ordered W₀.₅Mo₀.₅Se₂, two-dimensional (2D) nanosheet by PBEsol => electron affinity 5.02 eV
BiSbSeTe₂, two-dimensional (2D) nanosheet by HSEsol => electron affinity 4.55 eV
indium(II) selenide (InSe), two-dimensional (2D) nanosheet by PBE+D3(BJ)+SOC => electron affinity 4.56 eV
AlBN₂, two-dimensional (2D) nanosheet by PBE => electron affinity 1.94 eV